DFT results

1. HfZrO4 in P21/m, (010) surface, 5.4 Å film: HSE06@PBE calculated minimum direct energy gap 4.945 eV